Cs2TiS3 (Cmcm, no. 63) by r2SCAN+rVV10 → me* 1.10 m_e